Calculated properties

- Cl₂CrF₄La (space group I4/mmm): optPBE-vdW (remark: doubtful: the cell and its end members may not have kept one structure) energy of mixing ΔE_mix (reference states: LaCrF₆ and LaCrCl₆, both in space group Fm3̄m) -15.98 meV atom⁻¹